rhombohedral MnGeTe$_{3}$ in R$\bar{3}$, nanosheet, 1 layer thick
functional: hybrid DFT (HSE06)
electron work function: 5.31 eV

tetragonal Al$_{2}$NiTa in P4/mmm, (110)-oriented surface, d$_{slab}$ = 6.0 Å
functional: DFT (r2SCAN)
electron work function: 4.54 eV

VGe2 in P6222, (11-20) surface, 6.3 Å film
functional: DFT (r2SCAN)
electron work function: 4.21 eV

PdCo, slab model of the (10$\bar{1}$0) surface, approximately 9 Å thick, {211} in cubic notation, with platinum replacing the outermost palladium
functional: DFT (r2SCAN)
electron work function: 4.94 eV

tetragonal ZnRh$_{2}$Ta in I4/mmm, (100)-oriented surface, d$_{slab}$ = 6.1 Å
functional: DFT-PBEsol
electron work function: 4.64 eV

monoclinic Al$_{8}$CuRh$_{2}$ in C2/m, (010)-oriented surface, d$_{slab}$ = 13.6 Å
functional: AM05
electron work function: 4.16 eV

AgCaGe$_{2}$, slab model of the (010) surface, ca. 8 Å thick, in the ordered crystal's own setting, outermost Ag sites occupied by Au
functional: DFT-PBEsol
electron work function: 4.07 eV

NiTiSi$_{2}$, slab model of the (100) surface, around 11 Å in thickness, indices relative to the ordered structure's axes
functional: hybrid DFT (HSE06)
electron work function: 4.48 eV

Ta4Rh in I4/m, (110) surface, 15.1 Å film
functional: DFT (LDA)
electron work function: 4.28 eV

orthorhombic Ni$_{5}$Pt$_{6}$Mo in Immm, (001)-oriented surface, d$_{slab}$ = 17.1 Å
functional: DFT-PBEsol
electron work function: 5.29 eV

hexagonal CuPd$_{3}$ in P6$_{3}$/mmc, (0001)-oriented surface, d$_{slab}$ = 8.9 Å
functional: DFT (LDA)
electron work function: 5.52 eV

MgZrSb in I4/mmm, (001) surface, 14.7 Å film
functional: hybrid DFT (HSE06)
electron work function: 3.50 eV

Sc3GeS2 in Immm, (001) surface, 5.6 Å film
functional: r2SCAN+SOC
electron work function: 2.71 eV

monoclinic ZrIn$_{2}$Te$_{3}$ in C2/m, (010)-oriented surface, d$_{slab}$ = 19.2 Å
functional: DFT-PBEsol
electron work function: 4.31 eV

Ta2W in I4/mmm, (001) surface, 9.8 Å film
functional: hybrid DFT (HSE06)
electron work function: 3.96 eV

GaZnScCa, slab model of the (110) surface, t ≈ 7 Å, outermost Ca atoms replaced with Mg
functional: DFT (r2SCAN)
electron work function: 4.08 eV